First-principles data

W(110) (clean surface), reaction Hf(NEtMe)4 → C12H31HfN4* + H* (by C-H scission; Hf(NEtMe)4 = tetrakis(ethylmethylamido)hafnium) at a full inhibitor layer of ethanol (bound by EtOH → C2H5O* + ½ H2; 6.7 per nm²), 1.48 nm² slab cell, gas phase at 10 Pa | transition-state theory on rev-vdW-DF2//r2SCAN+rVV10 (remark: not checked against measurements; an unconfirmed saddle; assumes that the H is carried off; the inhibitors move aside, over an unknown barrier; with estimated vibrations) | lg(r_net / s⁻¹) per site, competing pathways excluded, T = 150 °C -30.0 | lg(r_net / s⁻¹) per site, competing pathways excluded, T = 250 °C -25.6 | lg(r_net / s⁻¹) per site, competing pathways excluded, T = 350 °C -22.7
dimerized Si(100)-(2×1) slab bearing one OH per dimer along one side of the row and one H per dimer along the other, reaction O-H* + SiMe3(NMe2) → O-SiMe3* + HNMe2 (SiMe3(NMe2) = (dimethylamino)trimethylsilane), 1.18 nm² slab cell, gas phase at 10 Pa | transition-state theory on ωB97M-V//r2SCAN+rVV10 (remark: r2SCAN+rVV10 missed its lab check on sticking probabilities) | lg(r_net / s⁻¹) per site, competing pathways excluded, T = 150 °C -0.6 | lg(r_net / s⁻¹) per site, competing pathways excluded, T = 250 °C -1.0 | lg(r_net / s⁻¹) per site, competing pathways excluded, T = 350 °C -1.2 | lg(r_net / s⁻¹) per site, competing pathways excluded, T = 450 °C -1.4
amorphous HfO2 with 6.7 OH/nm², reaction O-H* + Hf(NMe2)4 → O-Hf(NMe2)3* + HNMe2 (Hf(NMe2)4 = tetrakis(dimethylamido)hafnium) at a full inhibitor layer of pyrrole (bound by pyrrole + OH* → C4H4N* + H2O; 3.3 per nm²), 1.19 nm² slab cell, gas phase at 10 Pa | transition-state theory on rev-vdW-DF2//r2SCAN+rVV10 (remark: not checked against measurements; an unconfirmed saddle; one patch of a glass that a learned potential made; with estimated vibrations) | lg(r_net / s⁻¹) per site, competing pathways excluded, T = 150 °C -11.4 | lg(r_net / s⁻¹) per site, competing pathways excluded, T = 250 °C -10.6 | lg(r_net / s⁻¹) per site, competing pathways excluded, T = 350 °C -10.1
Cu(111) (clean surface), reaction C5H7O2* + H2O → Hacac + OH* at a full inhibitor layer of acetylacetone (enol) (bound by Hacac → C5H7O2* + ½ H2; 2.7 per nm²), 1.48 nm² slab cell, gas phase at 10 Pa | transition-state theory on rev-vdW-DF2//r2SCAN+rVV10 (remark: r2SCAN+rVV10 missed its lab check on layers' densities and losses; an upper limit; from a constrained structure, not a true saddle; includes a rearrangement of the surface; with estimated vibrations) | lg(r_net / s⁻¹) per site, competing pathways excluded, T = 150 °C 1.1 | lg(r_net / s⁻¹) per site, competing pathways excluded, T = 250 °C 1.9 | lg(r_net / s⁻¹) per site, competing pathways excluded, T = 350 °C 2.4 | lg(r_net / s⁻¹) per site, competing pathways excluded, T = 450 °C 2.7
amorphous Si3N4 with 4.3 NH2 and 4.3 NH per nm², reaction [C5H7O2]* + Ru(tmm)(CO)3 → [C5H7O2]Ru(tmm)(CO)2* + CO (Ru(tmm)(CO)3 = tricarbonyl(trimethylenemethane)ruthenium) at a full inhibitor layer of acetylacetone (enol) (bound by Hacac + NH2* → C5H7O2* + NH3; 3.4 per nm²), 1.16 nm² cell, gas at 10 Pa | transition-state theory on ωB97M-V//r2SCAN+rVV10 (remark: not checked against measurements; from a constrained structure, not a true saddle; its edge-sharing tetrahedra may be unusually reactive; one patch of a glass that a learned potential made; the slab has a lower form; with estimated vibrations) | lg(r_net / s⁻¹) per site, competing pathways excluded, T = 150 °C -18.2 | lg(r_net / s⁻¹) per site, competing pathways excluded, T = 250 °C -14.8 | lg(r_net / s⁻¹) per site, competing pathways excluded, T = 350 °C -12.4
bare CoSi2(111), ending in a Si-Co-Si trilayer, reaction H2 → H* + H*, 1.10 nm² cell, gas at 10 Pa | transition-state theory on optB88-vdW//r2SCAN+rVV10 (remark: r2SCAN+rVV10 missed its lab check on barriers; assumes that the H is carried off) | lg(r_net / s⁻¹) per site, competing pathways excluded, T = 150 °C -0.8 | lg(r_net / s⁻¹) per site, competing pathways excluded, T = 250 °C 0.3 | lg(r_net / s⁻¹) per site, competing pathways excluded, T = 350 °C 1.1 | lg(r_net / s⁻¹) per site, competing pathways excluded, T = 450 °C 1.7
clean TiN(100) surface, reaction MoO2Cl2 → MoO2Cl* + Cl* at a full inhibitor layer of hexafluoroacetylacetone (enol) (bound by Hhfac → C5HO2F6* + ½ H2; 2.8 per nm²), 1.78 nm² slab cell, gas phase at 10 Pa | transition-state theory on rev-vdW-DF2//r2SCAN+rVV10 (remark: not checked against measurements; an unconfirmed saddle; its electronic state is in doubt; the product can fall back, so it assumes a further step that takes 1 s; with estimated vibrations) | lg(r_net / s⁻¹) per site, competing pathways excluded, T = 250 °C -21.0 | lg(r_net / s⁻¹) per site, competing pathways excluded, T = 400 °C -19.5 | lg(r_net / s⁻¹) per site, competing pathways excluded, T = 550 °C -18.5
clean C54-TiSi2(001), reaction MoO2Cl2 → MoO2Cl* + Cl* at a full inhibitor layer of butanethiol (bound by BuSH → C4H9S* + H*; 5.1 per nm²), less one molecule per cell,, 1.57 nm² slab cell, gas phase at 10 Pa | transition-state theory on rev-vdW-DF2//r2SCAN+rVV10 (remark: not checked against measurements; from a constrained structure, not a true saddle; other bonds change too; the product can fall back, so it assumes a further step that takes 1 s; the slab has a lower form; with estimated vibrations) | lg(r_net / s⁻¹) per site, competing pathways excluded, T = 250 °C 3.1 | lg(r_net / s⁻¹) per site, competing pathways excluded, T = 400 °C 0.8 | lg(r_net / s⁻¹) per site, competing pathways excluded, T = 550 °C -1.8
Ru(0001) (clean surface), reaction Hf(NO3)4 → HfN4O11* + O* (in which further bonds part too), 1.01 nm² slab cell, gas phase at 10 Pa | transition-state theory on optB88-vdW//r2SCAN+rVV10 (remark: r2SCAN+rVV10 missed its lab check on sticking probabilities; an upper limit; no saddle was found; other bonds change too) | lg(r_net / s⁻¹) per site, competing pathways excluded, T = 150 °C 4.1 | lg(r_net / s⁻¹) per site, competing pathways excluded, T = 250 °C 4.0 | lg(r_net / s⁻¹) per site, competing pathways excluded, T = 350 °C 4.0 | lg(r_net / s⁻¹) per site, competing pathways excluded, T = 450 °C 4.0
dried amorphous SiO2, with strained, exposed Si and 1.4 free OH per nm², reaction O-H* + AsH3 → O-AsH2* + H2, 1.45 nm² cell, gas at 10 Pa | transition-state theory on optB88-vdW//r2SCAN+rVV10 (remark: r2SCAN+rVV10 missed its lab check on sticking probabilities; one patch of a glass that a learned potential made; the slab has a lower form; with estimated vibrations) | lg(r_net / s⁻¹) per site, competing pathways excluded, T = 150 °C -21.2 | lg(r_net / s⁻¹) per site, competing pathways excluded, T = 250 °C -16.9 | lg(r_net / s⁻¹) per site, competing pathways excluded, T = 350 °C -14.0 | lg(r_net / s⁻¹) per site, competing pathways excluded, T = 450 °C -11.8
amorphous Ta2O5 with 4.7 OH per nm², reaction O-H* + Hf(NMe2)4 → O-Hf(NMe2)3* + HNMe2 (Hf(NMe2)4 = tetrakis(dimethylamido)hafnium) at a full inhibitor layer of trimethoxy(propyl)silane (bound by Si(nPr)(OMe)3 + H* → SiC5H13O2* + CH4O; 1.6 per nm²), 1.27 nm² cell, gas at 10 Pa | transition-state theory on optB88-vdW//r2SCAN+rVV10 (remark: not checked against measurements; one patch of a glass that a learned potential made; other bonds change too; the slab has a lower form; with estimated vibrations) | lg(r_net / s⁻¹) per site, competing pathways excluded, T = 150 °C 4.1 | lg(r_net / s⁻¹) per site, competing pathways excluded, T = 250 °C 4.1 | lg(r_net / s⁻¹) per site, competing pathways excluded, T = 350 °C 3.8
amorphous Al2O3 with 7.2 OH/nm², reaction [C11H19O2]* + Mo(CO)6 → [C11H19O2]Mo(CO)5* + CO at a full inhibitor layer of 2,2,6,6-tetramethyl-3,5-heptanedione (enol) (bound by Hthd + OH* → C11H19O2* + H2O; 1.8 per nm²), less one molecule per cell,, 1.11 nm² slab cell, gas phase at 10 Pa | transition-state theory on r2SCAN+rVV10 (remark: not checked against measurements; one patch of a glass that a learned potential made; the slab has a lower form; with estimated vibrations) | lg(r_net / s⁻¹) per site, competing pathways excluded, T = 150 °C -15.5 | lg(r_net / s⁻¹) per site, competing pathways excluded, T = 250 °C -12.7 | lg(r_net / s⁻¹) per site, competing pathways excluded, T = 350 °C -10.8